{"formula": "Ge₁₁Sn", "sg": "P1", "xc": "r2SCAN", "lattice constant a [Å]": 4.066, "lattice constant b [Å]": 8.138, "lattice constant c [Å]": 9.104}
{"formula": "Co₄PtRh₂", "sg": "R3m", "case": "(112̄0) surface plane, t_film = 6.5 Å", "xc": "vdW-DF2", "net magnetic moment [μB per atom]": 1.2}
{"formula": "Co₈MoNiTa₂", "sg": "P3m1", "case": "neutral Ni_Co defect (next to 7 Co, 1 Mo, 1 Ni and 3 Ta), 36-atom simulation cell", "xc": "HSE03", "remark": "doubtful: the cells may be in different spin or electronic states, so their differences needn't come from the stated change", "density of states within about 0.4 eV of the Fermi level [states/eV per atom]": 0.530, "spin polarisation near the Fermi level [%]": -4.67, "net spin moment of the cell [μB]": 37.63}
{"formula": "MnP-type WP", "sg": "Pnma", "case": "Cd substituting for W, 1 in 16", "xc": "OFR2", "density of states within about 0.4 eV of the Fermi level [states/eV per atom]": 0.471}